Calculated properties

Within DFT (r2SCAN), MgV$_{2}$O$_{6}$ [Amm2] is found to have a nearest-neighbour V–O distance of 1.57 Å and a nearest-neighbour Mg–O distance of 1.97 Å.
PtC$_{8}$H$_{12}$S$_{4}$ [P$\bar{1}$] was studied in r²SCAN+rVV10, where its distance to the convex hull equals 89 meV atom⁻¹, its cohesive energy of the solid equals 4.44 eV per atom, its theoretical density equals 2.57 g/cm3 and its ΔE$_{f}$ with SOC equals -0.118 eV per atom.
Within r²SCAN+rVV10, RbPbTaS$_{4}$ [P2$_{1}$/m] is found to have a m$_{e}$* of 2.10 mₑ.
SrCo$_{3}$Ga$_{2}$ [P6/mmm] was studied in DFT (r2SCAN), where its total magnetic moment per atom equals 0.58 μ_B/atom.
barylite-2O BaBe$_{2}$Si$_{2}$O$_{7}$ was studied in DFT (r2SCAN), where its nearest-neighbour Be–O distance equals 1.60 Å, its nearest-neighbour Si–O distance equals 1.61 Å and its nearest-neighbour Ba–O distance equals 2.82 Å.
Within DFT (r2SCAN), Pd$_{3}$Zn$_{5}$ [Fmmm] is found to have an average Bader volume of Pd of 17.0 Å³ and an average Bader volume of Zn of 12.1 Å³.
Within r²SCAN+rVV10, CsLiSnSe2 [C2/m] is found to have a m$_{e}$* of 0.34 mₑ.
Zn$_{2}$MnPd$_{2}$O$_{8}$ [C2/m] was studied in DFT (r2SCAN), where its stiffness coefficient c$_{46}$ equals -19.1 GPa.
Within DFT (r2SCAN), Mg$_{2}$Pd$_{5}$ [C2/c] is found to have a stiffness coefficient c$_{44}$ of 40.4 GPa, a stiffness coefficient c$_{55}$ of 61.1 GPa, a stiffness coefficient c$_{66}$ of 37.8 GPa, a stiffness coefficient c$_{15}$ of 7.9 GPa, a stiffness coefficient c$_{25}$ of -20.1 GPa and a stiffness coefficient c$_{35}$ of 3.9 GPa.
CsTlPdF6 [Imma] was studied in hybrid DFT (HSE06), where its calculated energy band gap equals 0.00 eV.
Within DFT (r2SCAN), Ba$_{2}$NdPaO$_{6}$ [Fm$\bar{3}$m] is found to have a valence-band separation E$_{v1}$ − E$_{v2}$ of 0.00 eV.
Ca$_{2}$IrZn$_{3}$ [P6$_{3}$/mmc] was studied in DFT (r2SCAN), where its (ρλ)_max (worst transport axis) equals 15.4 ×10⁻¹⁶ Ω m².